{"compound": "ordered HfS₀.₂₅Se₀.₇₅Te", "space_group": "Pm", "method": "HSE06+D3(BJ)", "density of states within about 0.4 eV of the Fermi energy [states/eV per atom]": 0.066}
{"compound": "Sc3Ni8In", "space_group": "P3m1", "system": "neutral Sc vacancy (next to 12 Ni and 4 Sc), 36-atom cell", "method": "r2SCAN", "density of states within about 0.4 eV of the Fermi energy [states/eV per atom]": 0.896}
{"compound": "Pb3SnSSe3", "space_group": "Amm2", "system": "neutral Sn-on-S antisite, 32-atom cell, from the pure elements", "method": "r2SCAN", "E_f [eV]": 2.63}
{"compound": "InSrClBr₂", "space_group": "P2₁/m", "method": "HSE12+SOC", "calculated Eg^dir [eV]": 3.987}
{"compound": "AlCu₂CaS₄", "space_group": "I4̄2m", "system": "neutral missing Al atom (v_Al), 32-atom supercell", "method": "vdW-DF3-opt2", "density of states within about 0.4 eV of the Fermi energy [states/eV per atom]": 0.478}
{"compound": "Pd₅La₂Ge₂", "space_group": "P4/mmm", "system": "neutral Ge-on-Pd antisite (Ge_Pd) (14-fold site), 36-atom supercell", "method": "r2SCAN", "density of states within about 0.4 eV of the Fermi energy [states/eV per atom]": 0.398}
{"compound": "Mg7AlPt4", "space_group": "C2/m", "system": "close pair", "method": "PBEsol", "density of states within about 0.4 eV of the Fermi energy [states/eV per atom]": 0.329}
{"compound": "HfMnIr2Co2Al2", "space_group": "P-4m2", "system": "Hg substituting for Al (8-fold site), 1 in 8", "method": "vdW-DF-C09", "density of states within about 0.4 eV of the Fermi energy [states/eV per atom]": 0.372, "DOS spin polarization near EF [%]": 47.54, "M_tot per cell [Bohr magnetons]": 19.13, "largest local spin magnetic moment μ_spin [Bohr magnetons]": 3.179}
{"compound": "ScRhAu2", "space_group": "I-4m2", "method": "HSE06", "remark": "doubtful: it includes the strain energy of another functional's geometry", "E_form [eV atom⁻¹]": -0.72}
{"compound": "Pd₆FeHf", "space_group": "P6₃/mmc", "system": "Pd-site Au (Au_Pd) (site 2 of 2), 1-in-24 replacement", "method": "PBEsol", "density of states within about 0.4 eV of the Fermi energy [states/eV per atom]": 0.575, "DOS spin polarization near EF [%]": -30.80, "M_tot per cell [Bohr magnetons]": 16.23, "largest local spin magnetic moment μ_spin [Bohr magnetons]": 3.383}
{"compound": "MgAlB4", "space_group": "P6/mmm", "system": "(11-20) surface, 4.5 Å film", "method": "r2SCAN", "calculated Eg [eV]": 0.00, "observed": "bulk MgAlB4 (phase not stated): band gap 0 eV (a metal, no gap)"}
{"compound": "In₃Rh₂Hf₃", "space_group": "P31m", "method": "r2SCAN", "density of states within about 0.4 eV of the Fermi energy [states/eV per atom]": 0.414}